Computed values

* BiGa₂S₄ in P4/nnc: r2SCAN bulk modulus B_0 25 GPa